DFT results

r²SCAN+D3(BJ) gives a 2D sheet of ordered Hf0.75Ti0.25S2 (P2/m, #10) (layer count 2) an ionization potential of 6.5 eV.
HSE06@PBE predicts that the B2NP(11-20) surface (R3m, #160) (7.2 Å slab) has an ionization potential of 5.4 eV.
DFT-LDA gives the (11-20) surface of InAlSb2 (P3m1) (4.5 Å film) an ionization potential of 5.4 eV.
DFT (PBEsol) predicts that a slab model of the (001) surface of scandium mononitride (roughly 11 Å in thickness, outermost Sc sites occupied by In) has an ionization potential of 4.1 eV.